First-principles data

DFT-HSE06 run on Si, substitutional Te complexed with substitutional C, charge +1, spin 1/2, about C3v symmetry, nucleus: Si with 4 Si at 2.35 to 2.36 Å, 8.29 Å from the atom with the most spin, mean of 3 alike (remark: sensitive to the k-mesh; the isotropic part lacks core polarization) finished: ²⁹Si HFC Axx (principal value of smallest magnitude) = -4.43 MHz, ²⁹Si A-tensor principal component of second-largest magnitude = -4.48 MHz, ²⁹Si A-tensor eigenvalue of greatest magnitude = -5.52 MHz
DFT-HSE06 run on zinc-blende SiC, substitutional Zn impurity at the Si site, 3C polytype, charge -1, spin 1/2, about C3v symmetry, nucleus: Si with 4 C at 1.86 to 1.90 Å, 1.86 Å from the atom with the most spin, mean of 3 alike (remark: the isotropic part lacks core polarization) finished: ²⁹Si HFC Axx (principal value of smallest magnitude) = 24.8 MHz, ²⁹Si A-tensor principal component of second-largest magnitude = 25.2 MHz, ²⁹Si A-tensor eigenvalue of greatest magnitude = 26.6 MHz
DFT-HSE06 run on Si2N2O in Cmc21, Mn on Si's site, charge 0, spin 3/2, about C1 symmetry, nucleus: Si with 1 O at 1.62 Å and 3 N at 1.70 to 1.73 Å, 3.02 Å from the atom with the most spin (remark: the isotropic part lacks core polarization) finished: ²⁹Si HFC Axx (principal value of smallest magnitude) = -5.56 MHz, ²⁹Si A-tensor principal component of second-largest magnitude = -6.25 MHz, ²⁹Si A-tensor eigenvalue of greatest magnitude = -8.15 MHz
DFT-HSE06 run on beta-Si₃N₄, Si-on-N antisite complexed with a substitutional C impurity at the N site, charge +1, spin 1/2, on the N site with 3 Si at a mean 1.73 Å and the N site with 3 Si at a mean 1.73 Å, about C1 symmetry, nucleus: Si with 3 N at 1.70 to 1.72 Å and 1 Si at 2.21 Å, 2.21 Å from the atom with the most spin (remark: this charge is never the stable one; the isotropic part lacks core polarization) finished: ²⁹Si HFC Axx (principal value of smallest magnitude) = -23.6 MHz, ²⁹Si A-tensor principal component of second-largest magnitude = -23.9 MHz, ²⁹Si A-tensor eigenvalue of greatest magnitude = -39.8 MHz
DFT-HSE06 run on zinc-blende SiGe, H in an interstitial position complexed with a substitutional Sn impurity at the Ge site, an ordered alloy, charge 0, spin 1/2, about C3v symmetry, nucleus: Si with 3 Ge at 2.39 to 2.40 Å and 1 Sn at 2.55 Å, 2.55 Å from the atom with the most spin, mean of 3 alike (remark: this charge is never the stable one; sensitive to the k-mesh; rough, as it's sensitive to the k-mesh; the isotropic part lacks core polarization) finished: ²⁹Si HFC Axx (principal value of smallest magnitude) = -0.73 MHz, ²⁹Si A-tensor principal component of second-largest magnitude = -1.82 MHz, ²⁹Si A-tensor eigenvalue of greatest magnitude = -11.9 MHz